DFT results

* monoclinic HfO2 (P21/c, monoclinic), W interstitial (W(i)), net spin 0 μB at charge +6 and 1 μB at charge +5: HSE06 hybrid DFT (remark: an unsure charge correction; such energies were too low in their lab check) vertical emission energy if radiative (electron capture at charge +6) 3.80 eV, vertical photoionization energy (electron release from charge +5) 5.68 eV
* C (Fd-3m, cubic), substitutional Be atom adjacent to a substitutional O atom (Be(C)–O(C)), net spin 1 μB at charge -1 and 0 μB at charge -2: DD-r2SCAN (remark: such values missed their lab check) vertical emission energy if radiative (electron capture at charge -1) 0.58 eV, vertical photoionization energy (electron release from charge -2) 1.07 eV, vertical emission energy if radiative (hole capture at charge -2) 4.51 eV, vertical photoionization energy (hole release from charge -1) 5.01 eV
* 2H-AlN, Mo on the Al site (Mo(Al)), net spin 4 μB at charge -1 and 5 μB at charge -2: DD-r2SCAN (remark: such values missed their lab check) vertical emission energy if radiative (electron capture at charge -1) 0.11 eV, vertical photoionization energy (electron release from charge -2) 2.05 eV, vertical emission energy if radiative (hole capture at charge -2) 4.60 eV, vertical photoionization energy (hole release from charge -1) 6.54 eV
* α-GaN, P on the N site adjacent to Sc on the Ga site (P(N)–Sc(Ga)), net spin 1 μB at charge +1 and 0 μB at charge 0: DD-r2SCAN (remark: the pair isn't bound at some charges; such values missed their lab check) vertical emission energy if radiative (electron capture at charge +1) 2.60 eV, vertical photoionization energy (hole release from charge +1) 1.09 eV
* m-ZrO2, As on the Zr site (As(Zr)), net spin 1 μB at charge -2 and 0 μB at charge -3: r2SCAN meta-GGA (remark: one charge is never the lowest (negative U); the same atoms are lower as another defect; the host also self-traps holes; such energies were too low in their lab check) vertical emission energy if radiative (hole capture at charge -3) 2.99 eV
* β-Si3N4, C on the Si site adjacent to Hf on the Si site (C(Si)–Hf(Si)), net spin 0 μB at charge -2 and 1 μB at charge -3: HSE06 hybrid DFT (remark: it has rearranged away from the named sites; such energies were too low in their lab check) vertical emission energy if radiative (electron capture at charge -2) 0.26 eV, vertical photoionization energy (electron release from charge -3) 1.99 eV, vertical emission energy if radiative (hole capture at charge -3) 3.77 eV, vertical photoionization energy (hole release from charge -2) 5.51 eV